Simulation summary

CdSnO2 (P4mm), at 2 GPa / LDA / calculated smallest direct gap 1.018 eV
ordered Sn₀.₇₅Si₀.₂₅ (P-4m2), uniaxially strained by -0.8% along [110] / r²SCAN / energy relative to the unstrained cell 0.307 meV/atom / uniaxial stress, positive in tension -0.418 GPa